Computed values

the reaction Ru(CH2CHCHCH2)(PhEt)* + O* → Ru(PhEt)* + CH2CHCHCH2O* on Ru(10-11) (PhEt: ethylbenzene) was studied in harmonic transition-state theory on optB88-vdW//rev-vdW-DF2 (remark: the same calculation in rev-vdW-DF2 missed its lab check on barriers; the barrier may be far too high, as the path may not begin at the reactant's lowest pose; an earlier saddle may be higher), where its log10 of the reverse reaction rate per site in s⁻¹ at unit coverages and 300 °C equals 1.6.
the elementary step Si₃H₈* → SiH₃SiH₂SiH₂* + H* on RuSi(110) (CsCl structure, Ru/Si termination) precovered with 7.2 Cl nm⁻² (0.97 nm² cell) was studied in harmonic transition-state theory on r2SCAN+rVV10//rev-vdW-DF2 (remark: the same calculation in rev-vdW-DF2 missed its lab check on clean surfaces' barriers; the surface itself rearranges; the layer rearranges into a higher form than its reference, and a lower one may exist; the barrier may be too high, as the path starts above the reactants' lowest state; the saddle has no imaginary mode on a rigid slab; the saddle is mainly another motion than the bond's breaking), where its log10 of the reverse reaction rate per site in s⁻¹ at unit coverages and 300 °C equals 11.7.
the reaction RhCp(CO)2* → RhCp(CO)* + CO* on Rh(111) was studied in harmonic transition-state theory on optB88-vdW//rev-vdW-DF2 (remark: the same calculation in rev-vdW-DF2 missed its lab check on barriers; an adsorbate's ring lies on the surface, and has nearly left its metal; it probably has a faster way to split), where its log10 of the reverse reaction rate per site in s⁻¹ at unit coverages and 300 °C equals 8.3.